Computed values

ωB97M-V//ωB97X-D3(BJ) predicts that gaseous GeMe2Br2 (name: dibromodimethylgermane) has a Br 4p contribution to the orbital occupied by the extra electron at the optimized anion geometry of 33 %, a Ge 4p contribution to the orbital occupied by the extra electron at the optimized anion geometry of 32 %, a Ge 4s contribution to the orbital occupied by the extra electron at the optimized anion geometry of 20 %, a C 2p contribution to the orbital occupied by the extra electron at the optimized anion geometry of 7 % and a r_rms of the extra electron's orbital in the relaxed anion of 2.3 Å.

ωB97M-V//ωB97X-D3(BJ) gives gaseous TeBr4 (name: tellurium tetrabromide) a Br 4p contribution to the orbital occupied by the extra electron at the optimized anion geometry of 53 %, a Te 5p contribution to the orbital occupied by the extra electron at the optimized anion geometry of 40 %, a Te 5s contribution to the orbital occupied by the extra electron at the optimized anion geometry of 6 % and a r_rms of the extra electron's orbital in the relaxed anion of 2.4 Å.

ωB97M-V//ωB97X-D3(BJ) predicts that gaseous SnBr4 (name: tin tetrabromide) has a Br 4p contribution to the orbital occupied by the extra electron at the optimized anion geometry of 56 %, a Sn 5s contribution to the orbital occupied by the extra electron at the optimized anion geometry of 34 %, a Sn 5p contribution to the orbital occupied by the extra electron at the optimized anion geometry of 7 % and a r_rms of the extra electron's orbital in the relaxed anion of 2.6 Å.

ωB97M-V//ωB97X-D3(BJ) predicts that gaseous GeHBr3 (name: tribromogermane) has a Br 4p contribution to the orbital occupied by the extra electron at the optimized anion geometry of 50 %, a Ge 4s contribution to the orbital occupied by the extra electron at the optimized anion geometry of 24 %, a Ge 4p contribution to the orbital occupied by the extra electron at the optimized anion geometry of 19 % and a r_rms of the extra electron's orbital in the relaxed anion of 2.4 Å.